Calculated properties

compound & functional & remark & result \\
\hline
rock-salt NbN(100) on top of Ba$_2$HfS$_4$(001) & r²SCAN+rVV10 & this method failed a lab check: work of separation & interface separation energy 0.845 J/m2 \\
HoN(100) on top of Cu$_2$ZnSnS$_4$(001) & r²SCAN+rVV10 & - & shortest distance across the interface 1.97 Å \\
Nb(100) on top of BaZrO$_3$(100), fit 2 & r²SCAN+rVV10 & this method failed a lab check: work of separation & interface separation energy 2.09 J/m2 \\
Ga(111) on top of ZnTe(110) & r²SCAN+rVV10 & this method failed a lab check: work of separation & interface separation energy 0.713 J/m2 \\
Mo5Si3 (110)/PrCuS2 (001) & r²SCAN+rVV10 with HSE06 band edges & this method failed a lab check: a barrier's change between two metals on one substrate; 4f levels left out & Φ$_{Bn}$ 0.940 eV; Φ$_{Bp}$ 1.12 eV \\
Ir$_3$Pt/amorphous ZrO$_2$ & r²SCAN with HSE06 band edges & a learned potential made the glass; doubtful & Φ$_{Bp}$ 3.02 eV \\
vertical BiTeCl/GeBi$_2$Te$_4$ heterostructure of monolayers & r²SCAN+rVV10 & unreliable, as it has next to no gap & interface binding energy 10.9 meV Å⁻²; interlayer distance d 3.44 Å; interface dipole barrier 0.0660 eV \\
monolayer MoS2 on PdTe2 & r²SCAN+rVV10 & - & unrelaxed separation energy per unit area 0.289 J/m2; monolayer–substrate separation 3.41 Å; work function Φ of the contact 4.80 eV; change in E$_{vac}$ after adding the 2D layer 0.0966 eV \\